Computed values

Bi2Al4O9 in Pbam, no. 55, Co on the Al site (6-fold site), 1/8 substitution
functional: LAK
calculated largest energy gap near the Fermi level: 2.651 eV
calculated energy gap between occupied and unoccupied states: 2.651 eV

TaH2 in Fm-3m, (111) surface, 15.6 Å film
functional: r2SCAN
average DOS within approximately ±0.2 eV of the Fermi level: 0.352 states/eV per atom

MnPt2Se6 in C2/m, sheet, 1 layer
functional: HLE16
electron affinity: 6.4 eV

Ca3Ni2Sn4 in C2/m, no. 12
functional: r2SCAN
volume per atom: 24 Å³/atom

stannite-type Cu2CoGeS4, B on the Ge site, 1/4 substitution
functional: PBEsol
remark: not the ground state
substitution energy E_sub: 0.1 eV

TiNiZnIn in F-43m, no. 216
functional: PET-OMat-S (machine-learned potential)
min. optical phonon freq. at Γ (imag. as negative): 123.3 1/cm

GaAlAsSb in Cm, no. 8
functional: r²SCAN+D3(BJ)
ΔH_f: 0.0 eV atom⁻¹

AlHfNbO6 in P4_2nm, no. 102
functional: r²SCAN+rVV10
harmonic mean of the directional hole effective masses: 1.903 mₑ

Mg2BN2Br in C2/c, no. 15, (010) facet, slab thickness = 9.9 Å
functional: PBEsol
valence band maximum below the vacuum level: 5.3 eV

Ba3Zn2P4 in C2/m
functional: PBEsol
ΔH_f: -0.9 eV atom⁻¹

MgSb4Te7 in P-3m1, no. 164
functional: TASK
calculated largest energy gap near the Fermi level: 0.587 eV
calculated energy gap between occupied and unoccupied states: 0.587 eV

PtPdV6Si2Ge2 in Pm, no. 6
functional: HSE06
average DOS within approximately ±0.4 eV of the Fermi level: 0.446 states/eV per atom